Computed values

| Compound | Space group | Method | (ρλ)_max (worst transport axis) [×10⁻¹⁶ Ω m²] |
|---|---|---|---|
| VMo | Imma | DFT (r2SCAN) | 9.42 |
| CaAgSn2 | P4/mmm | DFT (r2SCAN) | 13.6 |